Calculated properties

short-circuited CoAl(110)/ZrO2(001)/CoAl(110) capacitor with a ferroelectric Pca2_1 film, 8 cation planes thick, CsCl-type CoAl strained to fit the film, abrupt single-domain model, polarization counted from cubic fluorite, at the interface that the polarization points away from; r2SCAN+rVV10 (remark: not checked against measurements; the electrode is strained by up to 6.5%); O(film)–Al(electrode) contacts per unit interface area 11.3 per nm²; minimum d(O–Al) across the interface (film O, electrode Al) 1.87 Å; average contact length d_avg from oxygen in the film to aluminum in the electrode 1.95 Å; O(film)–Co(electrode) contacts per unit interface area 7.5 per nm²; minimum d(O–Co) across the interface (film O, electrode Co) 1.92 Å; average contact length d_avg from oxygen in the film to cobalt in the electrode 1.98 Å
gaseous V(NH2)2, name: diamidovanadium; B2GP-PLYP-D3(BJ)//ωB97X-D3(BJ) (remark: not checked against measurements; spin-contaminated); vertical IE 7.20 eV
clean GaAs(001)-c(4×4)β surface, reaction PH3(g) → PH2* + H* (dissociative adsorption) at the two atoms of one dimer (bare As and bare As), the dimer is the middle one of its block, 1.28 nm² cell; HSE06-D3(BJ)//r2SCAN+rVV10 (remark: r2SCAN+rVV10 missed its lab check on barriers; other bonds change too); activation energy for the back reaction 0.65 eV
the a fault with a vector of about [0.28 -0.32 0.39], which began as the antiphase boundary on (2 3 1) with displacement vector 1/2[1 -1 1] in CsCl-type IrAl; r2SCAN + Landauer transport (remark: this method missed its lab check on pure metals' clean boundaries; it slid to another displacement vector as it relaxed; may not be converged); RA product 5.23 fΩ m²; average electron reflection coefficient 62.0 %; areal Landauer conductance 0.1184 ×10¹⁵ S/m²